r2SCAN gives Sr3Ag2O6 (Pmmm) a mass density of 5.55 g/cm³, a decomposition energy ΔE_d (compound minus competing phases) of 23 meV per atom and a cohesive energy of the solid of 4.34 eV atom⁻¹.